Relaxed structures from a DFT study of the aqueous cleavage of the Sn-O bond of Sn(OH)3-OSn(OH)2CH3 (a cluster model of a tin-oxo resist) by OH⁻; 3 further explicit waters, hydrolysis

They can include metastable forms and fragments. Learned potentials proposed many of the starting structures.

The products' complex (1 C, 15 H, 10 O and 2 Sn atoms, charge -1, singlet), relaxed in B3LYP-D4 in a continuum of water:
28
pbc="F F F"
C -1 1.641 3.776
Sn 0.167 0.561 2.362
O 1.458 1.368 1.068
O -1.533 1.035 0.822
O -0.317 -1.298 1.66
Sn 0.093 -0.564 -2.472
O 0.879 1.122 -1.568
O 0.854 -1.693 -0.643
O -1.636 -0.322 -1.346
O -0.559 0.578 -4.055
O 1.932 -1.091 -3.234
O 1.624 -0.142 3.642
O -0.689 -2.35 -3.123
H -1.236 2.627 3.354
H -0.423 1.742 4.704
H -1.925 1.077 3.955
H 0.384 -1.532 0.24
H -1.556 0.484 -0.042
H 0.402 1.911 -1.868
H 1.798 -1.536 -0.48
H -2.118 -1.156 -1.241
H -1.059 0.027 -4.676
H 2.509 -0.313 -3.251
H 0.041 -1.976 2.255
H -1.541 1.966 0.548
H 2.317 -0.624 3.165
H 1.172 1.269 0.12
H -0.04 -2.812 -3.676

The reactants' complex (1 C, 15 H, 10 O and 2 Sn atoms, charge -1, singlet), relaxed in B3LYP-D4 in a continuum of water:
28
pbc="F F F"
C 1.464 3.242 1.054
Sn 0.367 2.042 -0.324
O 1.307 0.87 -1.72
O -1.577 1.546 -0.206
O 0.818 0.211 0.904
Sn 0.156 -1.812 0.838
O -0.137 -1.804 2.87
O 2.104 -2.437 0.843
O -1.782 -1.108 0.538
O 0.35 -1.509 -1.366
O -2.297 -1.521 -2.043
O -0.034 3.532 -1.711
O -0.366 -3.752 0.441
H 2.535 3.044 0.902
H 1.175 2.969 2.078
H 1.239 4.298 0.856
H 0.934 0.457 1.836
H -1.681 0.624 0.134
H 0.532 -2.353 3.307
H 2.687 -1.676 0.991
H -2.361 -1.347 1.278
H -0.545 -1.527 -1.794
H -2.572 -0.684 -2.447
H -2.314 -1.353 -1.062
H 1.215 1.255 -2.606
H -0.634 3.223 -2.407
H 0.746 -0.602 -1.591
H -1.331 -3.828 0.405
